Computed values

| compound | space group | system | functional | remark | result | measured |
|---|---|---|---|---|---|---|
| CuPt-ordered InAs0.5Sb0.5 | R3m, #160 | (11-20) surface plane, 8.8 Å film | vdW-DF-C09 | doubtful: it includes the strain energy of another functional's geometry | surface formation energy 0.53 J/m2 | - |
| NiFe | P4/nmm, #129 | (110) surface plane, 3.5 Å film | DFT-PBE | - | avg. NN distance r_NN 2.423 Å; film thickness t from the outermost nuclear positions 1.713 Å; smallest interatomic separation 2.397 Å | - |
| hexagonal lanthanum oxide | - | (0001) surface plane, 6.2 Å film | DFT-HSE06 | - | ionization energy 6.48 eV | - |
| In2SbAsSeTe5 | Pm, #6 | - | PBE+D3(BJ) | - | cell volume per atom 28.7 Å³ per atom | - |
| H4CdZnO4 | P2/m | sheet, 2 layers | HSE06@PBE | - | calculated energy gap 3.83 eV | - |
| Y4Hf3ZrO14 | R-3m | - | PW91 | doubtful: it includes the strain energy of another functional's geometry | mixing energy relative to Y2Hf2O7 and Y2Zr2O7 in the Fd-3m structure 0.155 meV/atom | - |
| La2Sb | I4/mmm, #139 | (100) surface plane, 9.3 Å film | PET-MAD-S 1.6 (machine-learned potential) | - | surface formation energy 0.83 J/m2 | - |
| germanium nitride (Ge3N4) | I-43d, #220 | neutral missing N atom, 28-atom cell | mBJ | - | calculated largest E_g near the Fermi energy 1.533 eV; calculated E_gap (HOMO-LUMO) 0.000 eV | - |
| ordered W0.5Mo0.5N | Pmm2, #25 | substitutional Sn on the Mo site, 1 in 8 | DFT-PBEsol | - | lattice parameter a 2.863 Å; lattice parameter b 2.893 Å; length of lattice vector c 4.958 Å; doped-site bond distance d_avg, averaged over the 6 nearest neighbours 2.337 Å; per-atom volume change ΔV/V_0 2.478 % | - |
| α-LiH2N | I-4, #82 | neutral missing N atom, 32-atom cell | WC | - | calculated largest E_g near the Fermi energy 2.697 eV; calculated E_gap (HOMO-LUMO) 0.511 eV | - |
| ordered LaMg0.75Zn0.25 | Im-3m, #229 | - | DFT-PBE | - | ρ 4.809 g/cm³; avg. NN distance r_NN 3.389 Å; lattice parameter a 7.825 Å; average distance from Zn to its 8 nearest neighbors 3.389 Å; average distance from Mg to its 8 nearest neighbors 3.389 Å | - |
| Mg5Au | R32 | neutral Mg vacancy (next to 2 Au and 10 Mg), 24-atom cell | DFT-r2SCAN | - | electronic DOS in a window of about ±0.4 eV centered on the Fermi energy 0.341 states/eV per atom | - |
| ordered Sn0.5Ge0.5Se | Pmc21, #26 | sheet, 3 layers | DFT-PBE | doubtful | ionization energy 4.73 eV | - |
| 4H-tin disulfide | - | sheet, 2 layers | RPBE+D3 | - | electron affinity 5.12 eV | SnS2 (P-3m1): electron affinity 4.16 eV (single crystal, 300 K, slight surface contamination, possible band bending, XPS and IPES) |
| ReMo3S3Se2Te3 | Cm, #8 | - | PBE+D3(BJ) | - | average distance from Mo to its 6 nearest neighbors 2.551 Å; average distance from Re to its 6 nearest neighbors 2.571 Å | - |
| Cs2NaFeF6 | Fm-3m | (110) surface, 9.2 Å film | DFT-PBEsol | - | surface formation energy 0.37 J/m2 | - |
| Pt5HgP | P4/mmm, #123 | substitutional Au on the Pt site (12-fold site), 1 in 20 | DFT-r2SCAN | - | substitution energy E_sub 0.07 eV | - |
| SrPd2As2 | I4/mmm, #139 | (100) surface plane, 8.7 Å film | DFT-PBEsol | - | surface formation energy 0.88 J/m2 | - |
| WGeSi | Amm2 | neutral Ge vacancy (next to 2 Ge, 3 Si and 5 W), 24-atom cell | DFT-PBE | - | electronic DOS in a window of about ±0.4 eV centered on the Fermi energy 0.347 states/eV per atom | - |
| NbMn | - | (010) film, about 11 Å thick ({110} on the underlying cubic axes) | RPBE | doubtful | calculated energy gap 0.00 eV | - |
| Sb4SSe2Te3 | Cm | sheet, 1 layer | HSEsol | - | calculated minimum direct energy gap 1.219 eV | - |
| IrCuAl2 | - | (110) film, about 8 Å thick, with Ga for the outermost Al | DFT-PBEsol | - | calculated energy gap 0.00 eV | - |
| CdZnGeS4 | Imma, #74 | - | PET-MAD-S 1.6+D3(BJ) (machine-learned potential) | - | G_VRH 25.85 GPa; E_Hill 70.06 GPa; Poisson's ratio (Voigt–Reuss–Hill average) 0.355; v_L (polycrystal) 5.044 km/s; v_t (polycrystal) 2.392 km/s; θ_D from elastic constants 295.7 K | - |
| InGaAlBSb4 | Cm, #8 | - | DFT-PBE | - | smallest interatomic separation 2.354 Å | - |